DFT results

Task: estimate the r2SCAN meta-GGA result for TaMo3Ni2 (Fmm2).
Answer: atomic volume 14.3 Å3/atom